{"formula": "Ba2CaS3", "sg": "#164", "xc": "HSE06 hybrid DFT", "heat of formation [eV per atom]": -2.26}